Simulation summary

α-quartz SiO2 in P3221, Sn on Si's site next to a vacancy of Si, net spin 1 μB at charge -1 and 0 μB at charge -2, in a metastable form at charge -2 by DD-r²SCAN (remark: the same atoms are lower as another defect; it has rearranged away from the named sites; one vibration describes it poorly; the carrier changes its orbital on the way; such barriers missed their lab check, and real ones can be far lower) → nonradiative electron capture barrier in the Marcus approximation, charge state -1 before capture 1.25 eV, Marcus hole-capture barrier, q = -2 1.94 eV
tetragonal TiSrO₃ in No. 140, Tc_Ti, charge +2, spin 1/2, about C1 symmetry, nucleus: Tc with 6 O at 1.82 to 1.98 Å, part of the defect and with the most spin by PBEsol on HSE06 geometries (remark: not checked against measurements; some of the distortion may be the host's own) → CQ(⁹⁹Tc) -3.57 MHz
amorphous 1:4:1 indium-gallium-zinc oxide, mean spectrum of 8 random O atoms, defect-free, quenched sample 6, 1 eV broadening, energy scale calibrated to ZnO's measured peak by r²SCAN with half a core hole (remark: not checked against measurements; a learned potential made the glass) → peak photoabsorption cross section in the single-peaked O K-edge spectrum 1.02 Mb
amorphous In-Ga-Zn oxide (In:Ga:Zn = 1:3:6), Zn atom (neighbours O at 1.93, 1.98 and 2.04 Å; nearest metal Zn at 2.80 Å; 1.58 Å from the defect) at an O vacancy with one H 2.4 Å away (charge 0; as H on metal; the missing O was bonded to 1 Ga and 2 Zn; the metals nearest to the vacant site are Zn at 1.6 Å, Ga at 1.8 Å, Ga at 2.7 Å, Zn at 2.9 Å and Zn at 3.4 Å) by DFT (r2SCAN) (remark: a learned potential made the glass; this form is never the stable one in HSE06) → s-projected atomic spin population (PAW sphere) 0.067 electrons, np↑ − np↓ within the atomic PAW sphere 0.058 electrons, l = 2 spin population in the atom's PAW augmentation sphere 0.000 electrons
reaction CoCp2* → Co(Cp)* + (Cp)* on Co/Si-terminated CoSi(100) precovered with 6.4 Cl per nm², 1.56 nm² cell by rev-vdW-DF2 (remark: this method missed its lab check on clean surfaces' barriers; any barrier to entering the layer is left out; DFT didn't follow the whole path) → transition-state energy relative to the gas-phase reactant 0.16 eV
the first transition state in the aqueous cleavage of the Si-H bond of Si(SiH3)3-H (a cluster model of silicon) by OH⁻, 2 further explicit waters, etchant at 1 mol/L, associative path; at this point: Si-O forms by B3LYP-D4/C-PCM → Si–H distance to the leaving group 1.548 Å, magnitude of the imaginary vibrational frequency 101 cm-1, length of the forming Si–O bond 2.232 Å, angle between the incoming and leaving groups at the reaction center 179 deg
the gas-phase protolysis Sb(N(CH3)2)3 + N2H4 → Sb(N(CH3)2)2(NH2NH) + HN(CH3)2 by PW6B95-D3(BJ)//ωB97X-D3(BJ) → enthalpy change from reactants to products at 298 K 2.8 kJ mol⁻¹
gaseous WOCl4(py), name: tetrachlorooxo(pyridine)tungsten by ωB97X-D3(BJ) → Cl–W–O valence angle 98 deg, N–W–O valence angle 180 deg
amorphous 1:1:4 indium-gallium-zinc oxide, Ga atom (with a share of the trapped electrons; neighbours O at 1.89, 1.91 and 1.94 Å; nearest metal Zn at 2.56 Å; 1.51 Å from the defect) at an O vacancy with one H 2.1 Å away (charge -1; as H on metal; the missing O was bonded to 1 Ga and 2 Zn; the metals nearest to the vacant site are Ga at 1.5 Å, Zn at 1.6 Å, Zn at 1.9 Å, Ga at 3.3 Å and Zn at 3.4 Å) by HSE06 on r²SCAN geometries (remark: such values missed their lab check; a learned potential made the glass; it may ionize in a larger cell; metals trap two of the electrons, and in HSE06 such forms are almost never as stable as charge +1) → ⁷¹Ga quadrupole coupling constant (C_Q) -18.1 MHz, asymmetry ηQ of the quadrupole coupling tensor 0.51
monoclinic P21/c HfO₂ with 6.25% cation-site Ag doping and 4.69% of O sites vacant for charge compensation, stress-free, one quasi-random Hf30Ag2O61 cell by r²SCAN+rVV10 → average Born effective charge of Ag 1.22 e, average Born effective charge of Hf 5.09 e, average Born effective charge of O -2.54 e
C-type Y₂O₃, Fe_Y, charge +2, spin 3/2, on the Y site with 6 O at a mean 2.28 Å, about S6 symmetry, nucleus: Fe with 6 O at 1.94 Å, part of the defect and with the most spin by hybrid DFT (HSE06) → ∫(ρ↑ − ρ↓) dV over the atom's Voronoi cell 3.297 electrons, s-projected spin magnetization within the atom's PAW sphere 0.023 electrons, Np↑ − Np↓ in the atom's PAW sphere 0.037 electrons, d contribution to the site's PAW-sphere spin magnetisation 3.216 electrons
GaAs(110) with one OH on each surface Ga atom and one H on each surface As atom, surface O atom (bonded to H and Ga, and to Al of the adsorbate; level with the adsorbate-free surface's top heavy atom) beside the adsorbed product of the step O-H* + AlMe3 → O-AlMe2* + CH4, coverage 0.74 per nm² by HSE06 ΔSCF on r²SCAN+rVV10 geometries (remark: its lab check passed, but had no case like this; the surface is metastable, as it has a lower form; the product may have lower forms) → O 1s BE (vs. E_vac of the adsorbate-free surface, one-point calibration to experiment) 537.07 eV